crystal	space group	system	method	remark	m$_{e}$* [m0]
rutile NiF$_{2}$	#136	-	DFT-r2SCAN	-	2.18
Ba$_{3}$Pb$_{2}$O$_{7}$ (barium lead oxide)	#69	constrained to the Ba$_{3}$Ti$_{2}$O$_{7}$ lattice	DFT-r2SCAN	-	0.34
Li$_{2}$P$_{3}$ (lithium phosphide)	#12	-	DFT (LDA)	-	0.30
As2 Ba1 O8 Pb2	#1	+2% biaxial strain in (010), no Poisson relaxation	GLLB-SC	-	0.60
Mo1 Se6 Te2 W3	#187	-	DFT-PBEsol	doubtful: the gap is so narrow that the bands may be inverted	0.76
Pb$_{2}$ZrHfO$_{6}$ (lead zirconium hafnium oxide)	#160	-0.8% [0001] uniaxial strain	DFT-r2SCAN	-	0.36
natisite-type Li$_{2}$TiSiO$_{5}$	-	-	DFT-PBE	-	2.14
Cd$_{2}$ZnS$_{3}$ (cadmium zinc sulfide)	#5	-	DFT-PBEsol	-	0.13
W$_{3}$MoTe$_{8}$ (tungsten molybdenum telluride)	#25	+3% biaxial strain in (010), no Poisson relaxation	rev-vdW-DF2	-	0.58
InGaO$_{3}$ (indium gallium oxide)	#155	-1.5% (0001) biaxial strain	PBE+D3(BJ)	-	0.17
HfZr$_{3}$O$_{8}$ (hafnium zirconium oxide)	#65	6 GPa	DFT-PBEsol	-	0.76
Mo4S7Se	P3m1	at 3 GPa	PBE+D3(BJ)	-	0.57